Calculated properties

compound & symmetry & theory & formation energy per atom [eV atom⁻¹] \\
\hline
ScAl3N4 & Cm & DFT-PBEsol & -1.51 \\